| crystal | case | method | median mean free path (MFP) of heat-conducting phonons [nm] | median speed of heat-carrying phonons [km s⁻¹] | κ-weighted median phonon relaxation time [ps] |
|---|---|---|---|---|---|
| beta-lanthanum pentaborate | T = 600 K | r²SCAN | 12 | 3.1 | 3.7 |